Calculations on MoOCl₄ adsorbed on Mo(110) with a precoverage of 10.7 CO nm⁻² (supercell area of 1.12 nm²) with RPBE//rev-vdW-DF2 (remark: the same calculation in rev-vdW-DF2 missed its lab check on clean surfaces; a pose with a barely broken bond is lower; an adsorbed state may be short-lived; it may split as it lands; it binds differently on the clean surface) yield a weakening of adsorption relative to the clean surface (positive if weaker) of 4.04 eV.
With optB88-vdW//rev-vdW-DF2, we obtain for Si₂Cl₆ adsorbed on the Si-terminated Mo₃Si(110) surface pre-covered by 5.9 Br nm⁻² (supercell area of 1.35 nm²) (remark: the same calculation in rev-vdW-DF2 missed its lab check on clean surfaces; it binds differently on the clean surface) a weakening of adsorption relative to the clean surface (positive if weaker) of 0.15 eV.
With optB88-vdW//rev-vdW-DF2, we obtain for SiH₃ adsorbate on the Si-terminated (011) surface of IrSi (axis setting b < a < c) precovered with 7.6 Si atoms per nm² (supercell area of 1.57 nm²) (remark: the same calculation in rev-vdW-DF2 missed its lab check on clean surfaces; an adsorbed state may be short-lived) a weakening of adsorption relative to the clean surface (positive if weaker) of 0.56 eV.
Calculations on Ru(Me-amd)2(CO)2 adsorbed on Ru(0001) precovered with 4.4 C2H5 per nm² (1.59 nm² cell, Me-amd: N,N'-dimethylacetamidinate) with optB88-vdW//rev-vdW-DF2 (remark: the same calculation in rev-vdW-DF2 missed its lab check on clean surfaces; the layer rearranges into a higher form than its reference, and a lower one may exist; the search may have missed a lower arrangement of the layer; it binds differently on the clean surface) yield a weakening of adsorption relative to the clean surface (positive if weaker) of 2.41 eV.
With RPBE//rev-vdW-DF2, we obtain for Mo((CH3)3CN)2(N(CH3)2)2 adsorbed on Si-terminated tetragonal MoSi2(112) precovered with 2.4 N(CH3)2 per nm² (1.65 nm² cell) (remark: the same calculation in rev-vdW-DF2 missed its lab check on clean surfaces; it binds differently on the clean surface) a weakening of adsorption relative to the clean surface (positive if weaker) of 2.01 eV.
Calculations on SiH₃SiH₂SiH₂* on CsCl-structured RuSi(110), Ru/Si-terminated, precovered with 14.4 Si nm⁻² (supercell area of 0.97 nm²) with RPBE//rev-vdW-DF2 (remark: the same calculation in rev-vdW-DF2 missed its lab check on clean surfaces; the surface itself rearranges; an adsorbate has partly split) yield a weakening of adsorption relative to the clean surface (positive if weaker) of 2.16 eV.
Calculations on CHOH(ads) on Rh(111) with an initial acetylacetonate coverage of 1.3 per nm² (1.57 nm² cell, acac: acetylacetonate) with RPBE//rev-vdW-DF2 (remark: the same calculation in rev-vdW-DF2 missed its lab check on clean surfaces; the clean surface's cell may differ in width) yield a weakening of adsorption relative to the clean surface (positive if weaker) of -0.08 eV.
With rev-vdW-DF2, we obtain for COOH(ads) on Ir(111) with an initial acetylacetonate coverage of 1.9 per nm² (1.61 nm² cell, acac: acetylacetonate) (remark: this method missed its lab check on clean surfaces; the clean surface's cell may differ in width) a weakening of adsorption relative to the clean surface (positive if weaker) of -0.22 eV.
Calculations on Ni(iPr-dad)2 adsorbed on Ni/Si-terminated NiSi(111) precovered with 7.8 Ni per nm² (1.54 nm² cell, iPr-dad: 1,4-diisopropyl-1,4-diazabutadiene) with optB88-vdW//rev-vdW-DF2 (remark: the same calculation in rev-vdW-DF2 missed its lab check on clean surfaces; it binds differently on the clean surface) yield a weakening of adsorption relative to the clean surface (positive if weaker) of -1.03 eV.
Calculations on hydrogen adatom on Al-terminated RuAl(100) bearing 7.4 preadsorbed Al atoms per square nanometre (supercell area of 1.07 nm²) with optB88-vdW//rev-vdW-DF2 (remark: the same calculation in rev-vdW-DF2 missed its lab check on clean surfaces; the clean surface was searched harder than the layer) yield a weakening of adsorption relative to the clean surface (positive if weaker) of 0.24 eV.
With RPBE//rev-vdW-DF2, we obtain for SiH₃SiH₂/CoSi₂(111) (Si-terminated) with 2.7 Cp/nm² preadsorbed (supercell area of 1.49 nm²) (remark: the same calculation in rev-vdW-DF2 missed its lab check on clean surfaces; the layer rearranges into a higher form than its reference, and a lower one may exist; a bond is so stretched that an adsorbate may be little more than its pieces; the search may have missed a lower arrangement of the layer; the clean surface was searched harder than the layer; the clean surface's cell may differ in width) a weakening of adsorption relative to the clean surface (positive if weaker) of 0.74 eV.
With r2SCAN+rVV10//rev-vdW-DF2, we obtain for Si₂H₆ adsorbed on the Si-terminated NbSi₂(101̄2) surface pre-covered by 16.3 F nm⁻² (supercell area of 1.53 nm²) (remark: the same calculation in rev-vdW-DF2 missed its lab check on clean surfaces; the surface itself rearranges; it may split as it lands; an adsorbed state may be short-lived; the layer has a lower arrangement that the search missed; may include a further rebuilding of the surface; it binds differently on the clean surface) a weakening of adsorption relative to the clean surface (positive if weaker) of 0.66 eV.
Calculations on CoCl on Al/Co-terminated CoAl(110) with 3.3 preadsorbed CH₃CH(CH₂)CH₃ per nm² (supercell area of 0.91 nm²) with RPBE//rev-vdW-DF2 (remark: the same calculation in rev-vdW-DF2 missed its lab check on clean surfaces; the program warned about an electronic state) yield a weakening of adsorption relative to the clean surface (positive if weaker) of -0.09 eV.
With RPBE//rev-vdW-DF2, we obtain for SiH₃CH₃ on Si-terminated C54 TiSi₂(111) with preadsorbed C₆H₆ (1.7 nm⁻²) (supercell area of 1.82 nm²) (remark: the same calculation in rev-vdW-DF2 missed its lab check on clean surfaces; an adsorbed state may be short-lived; the clean surface's cell may differ in width; it binds differently on the clean surface) a weakening of adsorption relative to the clean surface (positive if weaker) of 0.08 eV.
With RPBE//rev-vdW-DF2, we obtain for HI adsorbed on the I-precovered (6.0 nm⁻²), Co/Si-terminated CoSi(100) surface (supercell area of 1.17 nm²) (remark: the same calculation in rev-vdW-DF2 missed its lab check on clean surfaces; it binds differently on the clean surface) a weakening of adsorption relative to the clean surface (positive if weaker) of 0.36 eV.
Calculations on TiBr₄ adsorbed on the CH₃-precovered Al-terminated Al₃Ti(110) surface (7.1 CH₃/nm²) (supercell area of 1.4 nm²) with optB88-vdW//rev-vdW-DF2 (remark: the same calculation in rev-vdW-DF2 missed its lab check on clean surfaces; an adsorbed state may be short-lived; the program warned about an electronic state; the layer has a lower arrangement that the search missed; the search may have missed a lower arrangement of the layer; the layer is metastable; it binds differently on the clean surface) yield a weakening of adsorption relative to the clean surface (positive if weaker) of 1.72 eV.